Calculated properties

With PBEsol, we obtain for the band of the O-H stretch of hydrogen-bonded OH bonded to Hf (one mode per cell) at the reacting site after the step O-Hf(C5H5)2Cl* + H2O → O-Hf(C5H5)2(OH)* + HCl (earlier: HfCp2Cl2 binds at O-H and loses Cl as HCl) on α-cristobalite SiO$_{2}$(101) surface with 4.9 single silanol groups per nm² (computational cell 1.6 nm² in area) (remark: such values missed their lab check in r2SCAN+rVV10; another conformer than in r2SCAN+rVV10; the product may have lower forms) a harmonic frequency of 3546 cm^-1.
With PBEsol, we obtain for substitutional W at the Σ5(210)[001] symmetric tilt grain boundary in fcc Cu (one W per 0.14 nm² of grain boundary, 0 K tensile test along the boundary normal without Poisson contraction, 30-site bicrystal, smallest width 3.6 Å, boundary separation 12 Å, strain referenced to the pristine bicrystal length, tensile positive) a stress along the loading direction at 0% strain of -4.2 GPa, a stress along the loading direction at 3% strain of 2.9 GPa, a stress along the loading direction at 6% strain of 8.9 GPa, a stress along the loading direction at 9% strain of 13.6 GPa, a stress along the loading direction at 12% strain of 17.2 GPa and a stress along the loading direction at 15% strain of 19.8 GPa.
With r²SCAN, we obtain for a nitrogen–oxygen defect pair ($\mathrm{N_{Ge}}$–$\mathrm{O_{i}}$) in diamond-cubic Ge (Fd$\bar{3}$m) (at the measured lattice, charge +1, Cs symmetry, atom: the defect's O, with 2 Ge as neighbours) a largest eigenvalue of the on-site force-constant matrix (all other atoms held fixed) of 38.6 eV/Å², a self-force constant along the middle principal axis with the rest of the lattice frozen of 6.76 eV/Å² and a smallest eigenvalue of the on-site force-constant matrix with all other atoms held fixed of 0.87 eV/Å².
Calculations on the reaction cyclo[CCCH2CHCHCHCHCH2]* → cyclo[CCCH2CHCHCHCHCH]* + H* on Al/Cu-terminated θ-CuAl2(101) with harmonic transition-state theory on r²SCAN+rVV10//rev-vdW-DF2 (remark: the same calculation in rev-vdW-DF2 missed its lab check on barriers) yield a log₁₀ of the forward rate constant k$_{f}$ (s⁻¹) at 200 °C of 3.7, a log₁₀ of the forward rate constant k$_{f}$ (s⁻¹) at 300 °C of 5.5, a log₁₀ of the forward rate constant k$_{f}$ (s⁻¹) at 400 °C of 6.8 and a log10 of the reverse reaction rate per site in s⁻¹ at unit coverages and 300 °C of 0.6.
With LAK on r²SCAN geometries, we obtain for an In atom (bonded to 5 O; 2.77 Å from the defect) at an O vacancy (charge +2; the missing O was bonded to 4 In; nearest metals In at 2.3 Å, In at 2.5 Å, In at 2.7 Å, In at 2.8 Å and Zn at 3.1 Å) in a-In-Zn-O (cation ratio In:Zn = 1:1) (remark: such values missed their lab check, which had only other elements; a learned potential made the glass; includes a lasting rearrangement of the glass) a ¹¹⁵In quadrupolar coupling constant C_Q of 256 MHz.
Calculations on an O atom (bonded to 1 In and 2 Ga; to 2 In and 2 Ga without the defect; 2.62 Å from the defect) at interstitial H (charge +1; as a hydroxyl; nearest metals Ga at 2.5 Å, In at 2.5 Å, Ga at 2.7 Å, In at 2.7 Å and Ga at 3.0 Å) in amorphous In-Ga oxide (In:Ga = 3:1) with r²SCAN (remark: not checked against measurements; a learned potential made the glass; includes a lasting rearrangement of the glass; without the cell's charged background, about 0.2 eV higher per unit of positive charge; with the core hole its sign may differ) yield an O 1s binding energy shift in the initial-state approximation, relative to the O mean in the pristine film of -0.45 eV and an initial-state oxygen 1s core-electron binding energy minus that of the same atom without the defect of -0.60 eV.
With optB86b-vdW on r²SCAN geometries, we obtain for titanium diffusion via vacancies in ScAl (Pm$\bar{3}$m) (substitutional on the Al site, paired with V_Al) (remark: not checked against measurements; the whole cell distorts, so it may depend on the cell's size; an upper bound; activation energies built on it missed their lab check) a 3D migration barrier of 2.66 eV and a highest saddle-point energy for solute jumps, relative to the most stable solute–vacancy pair of 1.62 eV.
With PBEsol on HSE06 geometries, we obtain for a fluorine–silicon defect pair ($\mathrm{F_{O}}$–$\mathrm{Si_{Hf}}$) in hafnon (HfSiO$_{4}$) (charge 0, spin 1/2, about C1 symmetry, nucleus: Si with 3 O at 1.70 to 1.75 Å, part of the defect and with the most spin) (remark: the isotropic part lacks core polarization) a Fermi-contact hyperfine coupling a for silicon-29 of -2252 MHz and an axial spin-dipolar term b of the ²⁹Si A-tensor (A∥ = a$_{iso}$ + 2b) of -48.7 MHz.
With HSE06, we obtain for V_Al near the Al$_{2}$O$_{3}$/Al$_{0.25}$Ga$_{0.75}$N(0001) interface (6.0 Å deep in Al$_{0.25}$Ga$_{0.75}$N from interface 1, the Ga-polar (0001) face of Al$_{0.25}$Ga$_{0.75}$N in contact with Al$_{2}$O$_{3}$, 4-fold N coordinated) (remark: one site in one model; a broken-symmetry spin state) a net magnetic moment (spin only) in charge state +1 of 0.00 μB, a smallest N-N interatomic distance across the vacant site (charge state +1) of 3.53 Å and a Hirshfeld spin moment of the N atom carrying the most spin, charge state +1 of 0.76 μB.
Calculations on cleavage on the (100) plane of Si$_{2}$N$_{2}$O (Cmc2$_{1}$) (sinoite, lattice a > b > c, cut with one atomic plane's atoms distributed over both faces, O outermost on each) with r²SCAN yield a constrained (uniaxial-strain) modulus M normal to the plane of 325 GPa.
Calculations on Fe on Ga's site next to interstitial F in wurtzite GaN (P63mc) (net spin 4 μB at charge 0 and 5 μB at charge -1) with HISS (remark: the same atoms are lower as another defect; such values missed their lab check) yield a vertical emission energy for radiative capture of an electron by the defect in charge state 0 of 2.43 eV, a vertical excitation energy from the defect level to the CBM, initial charge state -1 of 3.75 eV, an E$_{em}$ for hole capture at q = -1 (vertical, if radiative) of 0.31 eV and a vertical valence-band-to-defect transition energy, initial charge 0 of 1.63 eV.
With HSE06 ΔSCF on r²SCAN geometries, we obtain for an aluminum–titanium defect pair ($\mathrm{Al_{Si}}$–$\mathrm{Ti_{Si}}$) in 4H-SiC (P6$_{3}$mc) (4H polytype, charge -1, on the Si site with 4 C at 1.89 to 1.90 Å and the Si site with 4 C at 1.88 to 1.89 Å, atom: Ti with 4 C at 1.97 to 2.02 Å, part of the defect) (remark: such values missed their lab check, which had only other elements) a Ti 2p core-level binding energy shift relative to substitutional Ti on the Si site in charge state 0 of -0.53 eV.
Calculations on a C atom (bonded to 3 H and N; one of 4 alike) of intact adsorbed W(NtBu)2(NMe2)2 on adsorbate-free Mo(110) (coverage 0.65 × 10¹⁴ cm⁻²) with r²SCAN ΔSCF on r²SCAN+rVV10 geometries (remark: its lab check passed, but had no case like this; partly dissociated, with a bond stretched by over 18%; at best metastable, as a reacted form is lower) yield a C 1s binding energy (referenced to the Fermi level, calibrated to one measured line) of 285.28 eV.
Calculations on an O atom (bonded to 3 Ga; 3.09 Å from the defect) at interstitial H (charge +1; as a hydroxyl; nearest metals Ga at 2.4 Å, Zn at 2.5 Å, Ga at 2.6 Å, Ga at 3.0 Å and Ga at 3.1 Å) in amorphous Ga-Zn oxide (Ga:Zn = 2:1) with r²SCAN (remark: not checked against measurements; a learned potential made the glass; without the cell's charged background, about 0.2 eV higher per unit of positive charge; with the core hole its sign may differ) yield an O 1s binding energy shift in the initial-state approximation, relative to the O mean in the pristine film of 0.41 eV and an initial-state oxygen 1s core-electron binding energy minus that of the same atom without the defect of -0.01 eV.
With r²SCAN ΔSCF, we obtain for an O atom (of a hydroxyl; neighbours Zn at 1.98 Å (which has 4 O), Zn at 2.07 Å (4 O), Zn at 2.08 Å (4 O); H at 1.003 Å; 1.0 Å from the defect) at interstitial H (charge -1; as a hydroxyl; nearest metals Zn at 2.2 Å, Zn at 2.4 Å, Zn at 2.5 Å, Zn at 2.5 Å and Zn at 2.6 Å) in a-In-Zn-O (cation ratio In:Zn = 1:2) (remark: a learned potential made the glass; it may ionize in a larger cell; metals trap two of the electrons, and in HSE06 such forms are almost never as stable as charge +1; includes a lasting rearrangement of the glass; without the cell's charged background, about 0.2 eV higher per unit of positive charge) an oxygen 1s core-level binding energy minus its mean value in the film without defects of 1.55 eV.
With DD-PBE0 on HSE06 geometries, we obtain for a nitrogen–zinc defect pair ($\mathrm{N_{O}}$–$\mathrm{Zn_{Ga}}$) in beta-Ga$_{2}$O$_{3}$ (charge +2, spin 1, on the Ga site with 4 O at a mean 1.84 Å and the O site with 3 Ga at a mean 1.91 Å, about C1 symmetry, nucleus: Zn with 3 O at 1.85 to 1.91 Å and 1 N at 2.20 Å, part of the defect, 2.2 Å from the atom with the most spin) (remark: the ground state is unsure) a quadrupole coupling constant of ⁶⁷Zn of 53.6 MHz and a N↑ − N↓ in the atom's Voronoi cell of 0.041 electrons.
Calculations on an O atom (bonded to 2 In and 1 Ga at 1.87 to 2.20 Å) in amorphous In-Ga-Zn oxide (In:Ga:Zn = 3:2:1) (defect-free, quenched sample 7) with r²SCAN (remark: such values missed their lab check; a learned potential made the glass) yield a ¹⁷O NMR quadrupolar coupling parameter C_Q of 4.77 MHz and a quadrupolar asymmetry parameter η$_{Q}$ of 0.25.
With HSE06, we obtain for a V_N–F complex near the pseudomorphic Al$_{0.25}$Ga$_{0.75}$N/GaN(0001) interface (1.6 Å into the Al0.25Ga0.75N from interface 2, the N face, (000-1), of GaN against Al0.25Ga0.75N) (remark: one site in one model; not checked against measurements) a detachment energy of fluorine as a free atom, with the charge state staying at +2 of 6.60 eV, a detachment energy of fluorine as a free atom, with the charge state staying at +1 of 4.23 eV, a detachment energy of fluorine as a free atom, with the charge state staying at 0 of 5.02 eV, an energy gain upon attaching an isolated fluorine atom with the electron chemical potential at the VBM of GaN of 6.10 eV, an energy gain on capture of a neutral F atom from vacuum (Fermi level at the centre of the GaN gap, positive if exothermic) of 5.38 eV and a BE w.r.t. free F atom (positive = bound, E$_{F}$ at GaN CB edge) of 5.02 eV.
With rev-vdW-DF2, we obtain for the reaction Cu(cyclo[CCHCHCHCH])* → Cu* + cyclo[CCHCHCHCH]* on Al/Cu-terminated η2-CuAl(001) (axes b < c < a) a Cu-C bond length in the transition state (breaking bond) of 2.69 Å, a modulus of the imaginary harmonic frequency of the transition structure on a rigid slab of 30 cm^-1, a net QTAIM charge on the adsorbate in the transition state of -1.74 e and a ΔE$_{ZPE}$‡ for the forward reaction of -0.05 eV.
Calculations on an O atom (bonded to 2 Ga and 1 Zn; 2.78 Å from the defect) at an O vacancy (charge +2; the missing O was bonded to 3 Ga; nearest metals Ga at 2.4 Å, Ga at 2.7 Å, Ga at 2.9 Å, Ga at 3.3 Å and Ga at 3.5 Å) in amorphous In-Ga-Zn oxide (In:Ga:Zn = 1:4:1) with r²SCAN (remark: not checked against measurements; a learned potential made the glass; without the cell's charged background, about 0.2 eV higher per unit of positive charge; with the core hole its sign may differ) yield an O 1s binding energy shift in the initial-state approximation, relative to the O mean in the pristine film of -0.38 eV and an initial-state oxygen 1s core-electron binding energy minus that of the same atom without the defect of 0.16 eV.
With rev-vdW-DF2, we obtain for an ordered monolayer of the carboxylic acid C12H25NO2 (R-COOH → RCOO* + H*, R = 11-aminoundecyl, H* on a surface anion) on adsorbate-free rutile-type TiO$_{2}$(110) (remark: this kind of calculation missed its lab check; sensitive to the slab's thickness; at one density or more, not every molecule is bonded to the surface; at one density or more, protons moved, so the layer isn't quite the equation's product) a surface coverage that minimizes the energy per molecule (out of 2.61, 3.49 and 5.23) of 2.61 molecules/nm².
Calculations on CH$_{3}$CH$_{2}$I* dissociation to C$_{2}$H$_{5}$* + I* on Cl/Rh(111) with 6.0 Cl atoms/nm² (slab area 1.01 × 10⁻¹⁴ cm² per cell) with harmonic transition-state theory on r²SCAN+rVV10//rev-vdW-DF2 (remark: the same calculation in rev-vdW-DF2 missed its lab check on clean surfaces' barriers; the slab's lower magnetic state isn't used) yield a log₁₀ of the forward rate constant k$_{f}$ (s⁻¹) at 200 °C of 2.6, a log₁₀ of the forward rate constant k$_{f}$ (s⁻¹) at 300 °C of 4.3, a log₁₀ of the forward rate constant k$_{f}$ (s⁻¹) at 400 °C of 5.4 and a log10 of the reverse reaction rate per site in s⁻¹ at unit coverages and 300 °C of -2.7.
With DD-r²SCAN, we obtain for selenium replacing oxygen ($\mathrm{Se_{O}}$) in monoclinic ZrO$_{2}$ (3-coordinate O site, mean O–Zr bond length 2.09 Å, spin-only moments 0 μB (charge +2) and 1 μB (charge +1), charge +2 in a higher-lying local minimum) (remark: it has rearranged away from the named sites; one charge is never the lowest (negative U); such values missed their lab check) a relaxation energy in charge state +2, from the equilibrium geometry of charge state +1 of 2.04 eV, a S (q = +2, from the q = +1 geometry) of 51, a ħω_eff, charge state q = +2, along the +2/+1 configuration coordinate of 37 meV, a relaxation energy in charge state +1, from the equilibrium geometry of charge state +2 of 2.02 eV, a S (q = +1, from the q = +2 geometry) of 79 and a ħω_eff, charge state q = +1, along the +2/+1 configuration coordinate of 23 meV.
With DLPNO-CCSD(T)/CBS//B3LYP-D4 plus ωB97M-V/SMD solvation with no outer waters, we obtain for aqueous complex formation ([Ru(C$_{2}$H$_{8}$N$_{2}$)(H$_{2}$O)$_{4}$]^2+ + C$_{2}$H$_{8}$N$_{2}$ = [Ru(C$_{2}$H$_{8}$N$_{2}$)$_{2}$(H$_{2}$O)$_{2}$]^2+ + 2 H$_{2}$O) (ligand, in any protonation state: ethylenediamine) (remark: the same calculation in ωB97M-V/SMD missed its lab check; the method's mean absolute error on like measurements is 9.5 log units) a base-10 logarithm of the binding constant K at 25 °C of 22.2.
With r²SCAN+rVV10 with HSE06 band edges, we obtain for Hf on Ga's site in GaAlSb2 (P-4m2) (an ordered alloy) (remark: spin-orbit coupling matters here, and is left out; less sure for a partly filled d or f shell; this method missed its lab check) a donor level (+/0) above E$_{v}$ of 0.83 eV and a donor level (+/0) below E$_{c}$ of 0.26 eV.
With r²SCAN, we obtain for C_i near the Al$_{2}$O$_{3}$/4H-SiC(0001) interface (2.8 Å into the amorphous Al2O3 from interface 1, the Si face, (0001), of 4H-SiC against Al2O3, bonded to 1 Al + 2 O at charge +2, bonded to 2 Al + 1 H + 1 O at charge -2) (remark: one site in one model; a metastable level in HSE06; its rebonding leaves an atom further out short of a bond; the defect moves or rebonds away from this site; the same calculation in HSE06 missed its lab check) a trap energy E$_{T}$ − E$_{V}$ for the +1/0 transition, with E$_{V}$ of 4H-SiC of 0.52 eV.
With HSE06, we obtain for an yttrium–zirconium defect pair ($\mathrm{Y_{Al}}$–$\mathrm{Zr_{Al}}$) in wurtzite AlN (P6$_{3}$mc) (charge -1, spin 1, about Cs symmetry, nucleus: Y with 5 N at 2.18 to 2.87 Å, part of the defect, 2.89 Å from the atom with the most spin) (remark: hardly checked against measurements for such a metal; sensitive to the k-mesh; the orbital term is left out, and may be large; the isotropic part lacks core polarization) a ⁸⁹Y principal hyperfine coupling constant (smallest in magnitude) of -4.19 MHz, an intermediate-magnitude principal component of A(⁸⁹Y) of -10.2 MHz and a largest-magnitude principal value of the ⁸⁹Y hyperfine tensor of -12.8 MHz.
Calculations on an O atom (bonded to 3 Ga; 3.76 Å from the defect) at interstitial H (charge -1; as a hydroxyl; nearest metals Ga at 2.6 Å, In at 2.7 Å, Ga at 2.8 Å, Ga at 2.9 Å and Ga at 3.2 Å) in a-In-Ga-O (cation ratio In:Ga = 1:5) with r²SCAN (remark: not checked against measurements; a learned potential made the glass; metals trap two of the electrons, and in HSE06 such forms are almost never as stable as charge +1; includes a lasting rearrangement of the glass; without the cell's charged background, about 0.2 eV higher per unit of positive charge; with the core hole its sign may differ) yield an O 1s binding energy shift in the initial-state approximation, relative to the O mean in the pristine film of 0.16 eV and an initial-state oxygen 1s core-electron binding energy minus that of the same atom without the defect of 0.15 eV.
With r²SCAN-D4//ωB97X-D3(BJ), we obtain for the gas-phase dissociative electron attachment e⁻ + MoO2(NH2)(iPr-amd) → MoO(NH2)(iPr-amd) + O⁻ (iPr-amd: N,N'-diisopropylacetamidinato) (remark: not checked against measurements) a thermodynamic energy threshold E$_{thr}$ at 0 K of 4.70 eV.
Calculations on zinc blende AlN with Sr on 8.33% of the cation sites and Ge on 8.33% of the cation sites (stress-free, one quasi-random Al40Sr4Ge4N48 cell) with PBEsol (remark: not checked against measurements) yield an a lattice parameter of 4.472 Å.
Calculations on an indium–vacancy defect pair ($\mathrm{In_{Zn}}$–$\mathrm{V_{Zn}}$) in B4 ZnO (total magnetic moment 2 μB for q = +1 and 1 μB for q = 0) with HISS + one-dimensional multiphonon theory with HSE06 coupling (remark: from an extrapolated curve; such values missed their lab check badly, and real capture can be far faster) yield a σ$_{p}$ (direct multiphonon, 300 K, q = 0) of 2.1e-14 cm².
Calculations on interstitial platinum ($\mathrm{Pt_{i}}$) in cubic SrTiO$_{3}$ (Pm$\bar{3}$m) (optimal growth conditions for doping, Pt at 0 eV on a chemical-potential scale where the pure element is 0) with r²SCAN with HSE06 band edges (remark: a lower state may be missing; not checked against measurements) yield an E$_{f}$(q = +4, E$_{F}$ = E$_{VBM}$) of -1.17 eV, an E$_{f}$(q = +3, E$_{F}$ = E$_{VBM}$) of -0.60 eV, an E$_{f}$(q = +2, E$_{F}$ = E$_{VBM}$) of 0.04 eV and a defect formation energy E^f for a mid-gap Fermi level of 3.37 eV.